Simulation summary

Ba<sub>5</sub>In<sub>2</sub>Ir<sub>4</sub>O<sub>24</sub>Sc<sub>2</sub>Sr<sub>7</sub> (P2) | r2SCAN | formation energy from the elements: -2.5 eV per atom
AcN<sub>2</sub> (P3<sub>1</sub>21) | r2SCAN | formation energy from the elements: -0.9 eV per atom
B<sub>16</sub>Co<sub>15</sub>Cu (Pm), spin-unpolarized | r2SCAN | formation energy from the elements: -0.2 eV per atom
CsNb<sub>3</sub>O<sub>10</sub>Ra<sub>2</sub> (P4/mmm) | r2SCAN | formation energy from the elements: -3.0 eV per atom
S<sub>6</sub>ScTb<sub>3</sub> (Ia-3) | r2SCAN | formation energy from the elements: -2.3 eV per atom
AgCsHfTe<sub>3</sub> (P2<sub>1</sub>/m) | r2SCAN+rVV10 | formation energy from the elements: -0.9 eV per atom
Pd4Se (P-421c) | HSE06 | formation energy from the elements: -0.3 eV per atom
BiInNb<sub>4</sub> (I4mm) | r2SCAN+rVV10 | formation energy from the elements: 0.0 eV per atom
wurtzite CdS | HSE06+D3 | formation energy from the elements: -0.7 eV per atom [experimental value: formation enthalpy -161.9 kJ/mol (greenockite, 298.15 K)]
BaAl4O7 (Pnma) | r2SCAN | formation energy from the elements: -3.3 eV per atom
Dy<sub>2</sub>Mo<sub>3</sub>O<sub>12</sub> (P-42<sub>1</sub>m) | r2SCAN | formation energy from the elements: -2.7 eV per atom
C<sub>6</sub>Ca<sub>2</sub>Pd (P-6m2) | r2SCAN | formation energy from the elements: -0.2 eV per atom
O<sub>17</sub>Si<sub>9</sub>Te (P2<sub>1</sub>) | r2SCAN | formation energy from the elements: -2.8 eV per atom
CsAsS6 (Pmn21) | r2SCAN+rVV10 | formation energy from the elements: -0.4 eV per atom
Al<sub>2</sub>Mg<sub>12</sub>Zn<sub>7</sub> (P-3) | r2SCAN | formation energy from the elements: -0.1 eV per atom
As<sub>2</sub>K<sub>2</sub>Pd (Cmcm) | r2SCAN+rVV10 | formation energy from the elements: -0.4 eV per atom
TaMo5N9 (Cm) | r2SCAN | formation energy from the elements: -0.7 eV per atom
Th3SiC (Cmcm) | r2SCAN | formation energy from the elements: -0.5 eV per atom
N<sub>2</sub>O<sub>3</sub>Ti<sub>3</sub> (C2/m) | HSE06 | formation energy from the elements: -2.5 eV per atom
AsHgNdO (P4/nmm) | r2SCAN | formation energy from the elements: -1.7 eV per atom
Ce<sub>2</sub>Si<sub>3</sub> (Imm2) | r2SCAN | formation energy from the elements: -0.7 eV per atom
AlTe (P-3m1) | r2SCAN+rVV10 | formation energy from the elements: -0.4 eV per atom
Rb3SeS4 (P-4c2) | r2SCAN+rVV10 | formation energy from the elements: -0.7 eV per atom
As<sub>4</sub>C<sub>12</sub>F<sub>31</sub>IN<sub>12</sub> (P1) | rev-vdW-DF2 | formation energy from the elements: -1.2 eV per atom
N<sub>6</sub>Th<sub>3</sub>Y<sub>2</sub> (C2/m) | r2SCAN | formation energy from the elements: -1.7 eV per atom
PtTe (R-3m) | rev-vdW-DF2 | formation energy from the elements: -0.3 eV per atom
Hf<sub>2</sub>N<sub>5</sub>Sc<sub>2</sub>Zr (I4/mmm) | r2SCAN | formation energy from the elements: -2.1 eV per atom
NdSiTe (P4/nmm) | r2SCAN+rVV10 | formation energy from the elements: -0.9 eV per atom
BLiS<sub>4</sub>Zn<sub>2</sub> (I-42m) | r2SCAN | formation energy from the elements: -0.9 eV per atom
O<sub>14</sub>Sc<sub>7</sub>Y<sub>3</sub> (Cm) | r2SCAN | formation energy from the elements: -3.7 eV per atom
C<sub>9</sub>Hf<sub>3</sub>SbTlZr<sub>7</sub> (P-6m2) | r2SCAN | formation energy from the elements: -0.9 eV per atom
CuPt (Fd-3m) | r2SCAN | formation energy from the elements: -0.2 eV per atom